At the PBE level, Al$_8$N$_5$P$_3$ (P3m1, #156) shows a density of states within about 0.4 eV of the Fermi energy of 0.055 states/eV per atom.
At the PBE level, MnPtNi$_6$ (P4/mmm, #123) (at p = 20 GPa) shows an atomic volume of 10.8 Å^3/atom.
At the PBE level, WS$_2$ (P6$_3$/mmc, #194) (under biaxial strain of +3.6% in the (0001) plane, other dimensions fixed) shows a CBM effective mass of 0.41 m0.
According to AM05, ScGe$_2$TaO$_6$ (Fm-3m, #225) (remark: doubtful) has a harmonic mean of the directional hole effective masses of 1.579 m0.